Calculated properties

Task: estimate the HSE06 result for the point defect Ga_Pb in nadorite (PbSbO2Cl) (1-in-6 replacement).
Answer: calculated E_LUMO − E_HOMO 1.651 eV, M_tot per cell 1 μ_B and max. atomic spin moment m_s 0.200 μ_B

Q: What does PBE give for ordered InP0.25As0.25Sb0.5 (space group P3m1) (at a (0001) biaxial strain of -0.75%, indices referred to the ordered structure's axes)?
A: The calculated E_LUMO − E_HOMO is 0.000 eV.

Task: estimate the PBEsol result for the point defect V_Sb^{0} (site 2 of 3) in Al6PAs2Sb3 (space group P3m1) (supercell of 48 atoms) (remark: doubtful: the moment doesn't fit the electron count, so bands are partly filled on this k-mesh).
Answer: calculated E_LUMO − E_HOMO 0.000 eV

Task: estimate the HSE06 result for the point defect P_In^{0} in ordered In0.5Ga0.5P (space group P3m1) (supercell of 36 atoms).
Answer: calculated E_LUMO − E_HOMO 0.719 eV

Task: estimate the LDA result for trigonal Te (space group P3_221).
Answer: calculated E_LUMO − E_HOMO 0.109 eV

Task: estimate the PBE+D3(BJ) result for Sb substituting for W in WMo3S8 (space group P-6m2) (1 in 4).
Answer: calculated E_LUMO − E_HOMO 0.000 eV

Task: estimate the PBEsol result for Se substituting for S (next to 5 Zr) in HfZr3Si4S4 (space group I4mm) (1 in 8).
Answer: calculated E_LUMO − E_HOMO 0.000 eV

Q: What does LDA give for the point defect Sb_Mo in 2H-MoSe2 (+3% biaxial strain in the (0001) plane, 1/8 doping) (remark: doubtful: the moment doesn't fit the electron count, so bands are partly filled on this k-mesh)?
A: The calculated E_LUMO − E_HOMO is 0.000 eV.

Task: estimate the PBE result for the point defect Pb_S^{0} (site 3 of 3) in Pb7S5Te2 (space group P-1) (supercell of 28 atoms).
Answer: calculated E_LUMO − E_HOMO 0.000 eV

Task: estimate the rev-vdW-DF2 result for the point defect Bi_Se (next to 4 Zn) in CdZn2Se3 (space group P3m1) (1-in-12 replacement) (remark: doubtful: the moment doesn't fit the electron count, so bands are partly filled on this k-mesh).
Answer: calculated E_LUMO − E_HOMO 0.000 eV

Q: What does HSEsol give for a neutral Si vacancy (site 1 of 4) in C3Si2 (space group R3m) (40-atom cell) (remark: doubtful: the moment doesn't fit the electron count, so bands are partly filled on this k-mesh)?
A: The calculated E_LUMO − E_HOMO is 0.000 eV, the M_tot per cell is 1.5 μ_B and the max. atomic spin moment m_s is 0.139 μ_B.

Q: What does AM05 give for InScSe3 (space group P63/mmc)?
A: The calculated E_LUMO − E_HOMO is 0.118 eV.

Q: What does PBE+D3(BJ) give for the point defect Cl_Se (site 1 of 3) in Hf2TiS3Se3 (space group P3m1) (1-in-12 replacement)?
A: The calculated E_LUMO − E_HOMO is 0.000 eV.

Task: estimate the PBE result for the point defect As_Si in BC8 Si (dopant: As, 3.12%).
Answer: calculated E_LUMO − E_HOMO 0.000 eV

Q: What does r2SCAN give for the point defect As_In^{0} (site 3 of 3) in ordered In0.75Ga0.25As (space group P1) (supercell of 32 atoms)?
A: The calculated E_LUMO − E_HOMO is 0.000 eV.

Task: estimate the LDA result for the point defect Fe_Ga (site 4 of 5) in InGa5As6 (space group Cm) (dopant: Fe, 10%) (remark: doubtful: the moment doesn't fit the electron count, so bands are partly filled on this k-mesh).
Answer: calculated E_LUMO − E_HOMO 0.000 eV

Q: What does PW91 give for the point defect Hg_Ga (site 1 of 4) in Ga6AsSb5 (space group Pmm2) (1-in-12 replacement)?
A: The calculated E_LUMO − E_HOMO is 0.000 eV.

Q: What does PBE give for a neutral S vacancy in galena (PbS) (space group Fm-3m) (32-atom cell) (remark: doubtful: the moment doesn't fit the electron count, so bands are partly filled on this k-mesh)?
A: The calculated E_LUMO − E_HOMO is 0.000 eV.

Task: estimate the PBE+D3(BJ) result for the point defect Cd_In in ordered Ga0.75In0.25Sb (space group Cm) (1-in-4 replacement).
Answer: calculated E_LUMO − E_HOMO 0.000 eV

Q: What does HSE06 give for the point defect V_Ge^{0} in a sheet of GeSSe (-1% in-plane biaxial strain, 36-atom supercell) (remark: doubtful: the step to a band edge, which was taken from another method's bands, may not hold here)?
A: The calculated E_LUMO − E_HOMO is 0.000 eV.

Task: estimate the RPBE result for the point defect In_As^{0} in In6P3As2Sb (space group P-4m2) (supercell of 24 atoms).
Answer: calculated E_LUMO − E_HOMO 0.000 eV

Task: estimate the PBEsol result for the point defect Li_i^{0} in SC16 GaAs (supercell of 32 atoms).
Answer: calculated E_LUMO − E_HOMO 0.000 eV

Task: estimate the PBE+D3(BJ) result for C substituting for As (site 4 of 5) in Al2B3As5 (space group Cm) (1 in 15).
Answer: calculated E_LUMO − E_HOMO 0.000 eV

Q: What does RPBE give for the point defect Cd_Te^{0} (next to 1 Cd, 1 Pb and 4 Sn) in Pb2CdSn3Te6 (space group P4/mmm) (supercell of 24 atoms)?
A: The calculated E_LUMO − E_HOMO is 0.000 eV.

Task: estimate the PW91 result for the point defect Sn_Ga (site 1 of 5) in Ga5AlP6 (space group P3m1) (dopant: Sn, 5%).
Answer: calculated E_LUMO − E_HOMO 0.000 eV

Task: estimate the AM05 result for Sn substituting for Al in Ga2AlAs2Sb (space group P3m1) (1 in 4).
Answer: calculated E_LUMO − E_HOMO 0.000 eV

Q: What does PBE+D3 give for the point defect Bi_Te in ordered SnS1.5Te0.5 (space group R-3m) (1-in-4 replacement) (remark: doubtful: the moment doesn't fit the electron count, so bands are partly filled on this k-mesh)?
A: The calculated E_LUMO − E_HOMO is 0.000 eV.

Task: estimate the PBEsol result for the point defect N_C (next to 1 Si) in PbSiC2 (space group P3m1) (dopant: N, 25%).
Answer: calculated E_LUMO − E_HOMO 0.000 eV

Task: estimate the PBE0@PBE result for the point defect S_F in rutile MgF2 (1-in-16 replacement).
Answer: calculated E_LUMO − E_HOMO 3.315 eV, M_tot per cell 1 μ_B and max. atomic spin moment m_s 0.463 μ_B

Task: estimate the PBE+D4 result for the point defect Ga_P^{0} (site 2 of 3) in Ga4Al2N3P3 (space group P3m1) (supercell of 36 atoms).
Answer: calculated E_LUMO − E_HOMO 0.000 eV

Q: What does PBEsol give for the point defect Se_Te in InTe (space group I4/mcm) (+1% biaxial strain in the (001) plane, 1/16 doping)?
A: The calculated E_LUMO − E_HOMO is 0.017 eV.

Q: What does LDA give for the point defect S_As (site 1 of 3) in ordered In0.4Ga0.6As0.6Sb0.4 (space group R3m) (dopant: S, 16.7%)?
A: The calculated E_LUMO − E_HOMO is 0.000 eV.